Simulation summary

* KTl6MoP8O16F16 (C2/m, monoclinic): r2SCAN+rVV10 calculated bandgap 0.2 eV
* Ti3V2As3 (P63/mcm): r2SCAN+rVV10 calculated bandgap 0.0 eV
* Cu2B2O5 (P-1): hybrid DFT (HSE06) calculated bandgap 3.8 eV
* SrB2Se4 (Cccm, orthorhombic): hybrid DFT (HSE06) calculated bandgap 2.6 eV
* Er6PtBr10 (P-1, triclinic): hybrid DFT (HSE06) (remark: 4f levels left out) calculated bandgap 1.2 eV
* Sc3InO6 (R3, rhombohedral): hybrid DFT (HSE06) calculated bandgap 5.7 eV
* TiPt5Si (I4/mmm, tetragonal): DFT (r2SCAN) calculated bandgap 0.0 eV
* ScAl6BC6 (R-3m, rhombohedral): hybrid DFT (HSE06) calculated bandgap 1.3 eV
* Sc6GeTe5 (C2/m, monoclinic): hybrid DFT (HSE06) calculated bandgap 0.0 eV
* Li3Al2H9 (P63/m): r2SCAN+rVV10 calculated bandgap 3.8 eV
* La3Cu3P4 (C2/m, monoclinic), spin-unpolarized: DFT (r2SCAN) calculated bandgap 0.0 eV
* Bi2MgO4 (P21/c): hybrid DFT (HSE06) calculated bandgap 3.6 eV
* AlSi10C12P (P3): hybrid DFT (HSE06) calculated bandgap 3.1 eV
* cadmium hydroxyfluoride (P-3m1, trigonal): hybrid DFT (HSE06) calculated bandgap 3.9 eV
* EuHf6WO16 (P1, triclinic): DFT (r2SCAN) calculated bandgap 0.1 eV
* Fe2TaGa (Fm-3m, cubic): TASK calculated bandgap 0.3 eV
* Mg5TeSe2S2 (I-4m2, tetragonal): hybrid DFT (HSE06) calculated bandgap 2.6 eV
* SmBr2F (R3m, rhombohedral): hybrid DFT (HSE06) (remark: 4f levels left out) calculated bandgap 4.8 eV
* W2Si (P4/mmm): DFT (r2SCAN) calculated bandgap 0.0 eV
* tantalum digermanide (P6222, hexagonal): r2SCAN+rVV10 calculated bandgap 0.0 eV; vs experiment: band gap 0 eV (C40, a metal, no gap)
* Na7EuBe8SiO4(AsO4)7 (I-4, tetragonal): hybrid DFT (HSE06) calculated bandgap 2.5 eV
* Sr4Bi6Se13 (P21/m, monoclinic): hybrid DFT (HSE06) calculated bandgap 0.9 eV
* lead metagermanate (R-3, rhombohedral): hybrid DFT (HSE06) calculated bandgap 4.1 eV; vs experiment: PbGeO3 (phase not stated): optical gap 3.94 eV (powder, nanostructure, flower-like microstructures of nanorods 100-300 nm wide, optical absorption edge)
* Bi4Nb10WTcO36 (P-1, triclinic): r2SCANh calculated bandgap 2.1 eV